Simulation summary

compound	symmetry	case	theory	lattice thermal conductivity along the most conductive direction at 300 K from the Boltzmann transport equation with PBEsol [W/(m·K)]	average κ$_{L}$ at 300 K without isotope scattering (PBEsol, phonon BTE) [W/(m·K)]	relative contribution of four-phonon processes to the scattering of heat-carrying modes at 300 K, from the Boltzmann transport equation with the PBEsol functional [%]	PBEsol BTE phonon MFP at 50% thermal conductivity accumulation at 300 K [nm]	κ$_{L}$ along a at 300 K (PBEsol, phonon BTE) [W/(m·K)]	PBEsol phonon thermal conductivity in the b direction at 300 K from Boltzmann transport theory [W/(m·K)]
NaMgAs	P4/nmm	temperature: 300	PBEsol	2.71	2.33	18	9.6	2.71	2.71